| Compound | System | Theory | Remark | Thermochemical threshold energy at 0 K [eV] |
|---|---|---|---|---|
| formation of the CO⁺/CoI(CO)₂⁻ ion pair in electron collisions with free CoI(CO)₃ molecules | - | B2GP-PLYP-D3(BJ)//ωB97X-D3(BJ) | not checked against measurements; a ground state's spin is unsure | 13.64 |
| H atom elimination from SnHBr₃ upon gas-phase electron capture to leave the SnBr₃⁻ anion | - | CCSD(T)//ωB97X-D3(BJ) | not checked against measurements | -1.20 |
| the gas-phase dissociative electron attachment e⁻ + In(vinyl) → In⁻ + C2H3 | - | r2SCAN-D4//ωB97X-D3(BJ) | not checked against measurements; an atom's spin-orbit lowering may be too small | 1.93 |
| gas-phase DI channel e⁻ + CH₂FCHF₂ → 2e⁻ + CH₂FCF₂⁺ + H | parent molecule: 1,1,2-trifluoroethane | ωB97M-V//ωB97X-D3(BJ) | - | 12.48 |
| H atom elimination from CF₃CHFCHF₂ upon gas-phase electron capture to leave the CHF₂CFCF₃⁻ anion | parent molecule: 1,1,1,2,3,3-hexafluoropropane | r2SCAN-D4//ωB97X-D3(BJ) | not checked against measurements | 1.89 |
| Cl⁻ production by DEA to gas-phase SnCl₃Br with SnCl₂Br as the neutral fragment | - | r2SCAN-D4//ωB97X-D3(BJ) | not checked against measurements | -0.14 |
| process SiFCl₂I(g) + e⁻ → SiFCl₂(g) + I⁺(g) + 2e⁻ | - | B2GP-PLYP-D3(BJ)//ωB97X-D3(BJ) | not checked against measurements | 13.44 |
| the gas-phase dissociative electron attachment e⁻ + ZrCl2(NEt2) → ZrCl(NEt2)⁻ + Cl | - | B2GP-PLYP-D3(BJ)//ωB97X-D3(BJ) | not checked against measurements | 4.68 |
| gas-phase dissociative electron attachment e⁻ + SiH3(StBu) → SiH3⁻ + StBu | - | CCSD(T)//ωB97X-D3(BJ) | not checked against measurements | 2.22 |
| process AlH(NH₂)(g) + e⁻ → Al(NH₂)(g) + H⁺(g) + 2e⁻ | - | ωB97M-V//ωB97X-D3(BJ) | not checked against measurements | 15.05 |
| O⁻ production by DEA to gas-phase TeO₂Br₂ with TeOBr₂ as the neutral fragment | - | CCSD(T)//ωB97X-D3(BJ) | not checked against measurements | 0.79 |
| gas-phase DI channel e⁻ + GaCl₂Br → 2e⁻ + GaClBr⁺ + Cl | - | ωB97M-V//ωB97X-D3(BJ) | not checked against measurements | 12.04 |
| dissociative ionization of gaseous Si(SH)₄ by electron impact to give Si(SH)₃ + SH⁺ + 2 e⁻ | - | CCSD(T)//ωB97X-D3(BJ) | not checked against measurements | 14.04 |
| the gas-phase dissociative ionization e⁻ + Ta(NtBu)F → Ta(NtBu)⁺ + F + 2 e⁻ | - | B2GP-PLYP-D3(BJ)//ωB97X-D3(BJ) | not checked against measurements; a ground state's spin is unsure | 12.84 |
| gas-phase dissociative electron attachment e⁻ + SnMe3I → SnMe3⁻ + I | - | CCSD(T)//ωB97X-D3(BJ) | not checked against measurements | 1.41 |
| the gas-phase ion-pair formation e⁻ + WCl2Br2 → WClBr2⁺ + Cl⁻ + e⁻ | - | B2GP-PLYP-D3(BJ)//ωB97X-D3(BJ) | not checked against measurements; a ground state's spin is unsure | 8.38 |